Ag4In3Sn (Pmm2) was studied in PET-OMat-S (machine-learned potential), where its highest zone-centre vibration of the computed cell equals 137.5 cm⁻¹.

InGaSe2 (P6_3mc) was studied in PET-MAD-S 1.6+D3(BJ) (machine-learned potential), where its bulk modulus equals 30 GPa.

Within LDA, Ga2Al2P3As(11-20) (R3m) (9.8 Å film) (remark: doubtful: it includes the strain energy of another functional's geometry) is found to have a surface energy of 0.98 J/m2.

The (100) surface of Cd2Al5 (I4/mmm) (4.4 Å film) was studied in PBEsol (remark: doubtful), where its density of states within about 0.2 eV of the Fermi level equals 0.477 states/eV per atom.